DFT results

Calculations on an N atom (bonded to 2 C and Si) of intact adsorbed SiMe2(NMe2)2 on F-terminated monoclinic HfO2(001) (7.6 bridging F/nm²) (coverage 0.95 per nm²) with PBEsol ΔSCF on r²SCAN+rVV10 geometries (remark: not checked against measurements; one of several forms of this termination; the surface is metastable, as it has a lower form) yield a N 1s XPS chemical shift vs. N bonded to 2 C and one Si in gas-phase BDMADMS of 0.41 eV.
Calculations on Ir replacing Ga (Ir_Ga) in wurtzite GaN [P6_3mc] (charge +2, atom: N with 1 Ir at 1.93 Å and 3 Ga at 2.02 Å, 1.9 Å from the defect) with r²SCAN ΔSCF (remark: such values missed their lab check; less sure, as charge may have moved towards the hole) yield a N 1s binding energy shift with respect to the pristine bulk of 1.72 eV and a screening contribution to the N 1s binding-energy shift with respect to the pristine crystal of -0.46 eV.